DFT results

When Sc substituting for Ti (next to 4 Co, 4 Ru and 6 Ti) in Ti3RuCoCu (P4mm) (1 in 12) is calculated with PET-OMat-S (machine-learned potential), the substitution energy is 0.20 eV.